According to HSE06 with r²SCAN's spin-orbit shift, PtTeSe on MoTeS has a calculated bandgap of MoTeS of 1.490 eV and a calculated bandgap of PtTeSe of 1.131 eV. According to HSE06 with r²SCAN's spin-orbit shift, the WSSe/HfSe₂ vdW heterojunction has a calculated bandgap of HfSe₂ of 1.132 eV and a calculated bandgap of WSSe of 1.904 eV. At the HSE06 with r²SCAN's spin-orbit shift level, the ZrS₂/W₀.₂₅Mo₀.₇₅Te₂ vdW heterojunction (remark: unreliable, as it has next to no gap) shows a calculated bandgap of W0.25Mo0.75Te2 of 1.328 eV and a calculated bandgap of ZrS₂ of 1.981 eV. According to HSE06 with r²SCAN's spin-orbit shift, the WTe₂/W₀.₂₅Mo₀.₇₅Se₂ vdW heterojunction has a calculated bandgap of W0.25Mo0.75Se2 of 1.776 eV and a calculated bandgap of WTe₂ of 1.139 eV.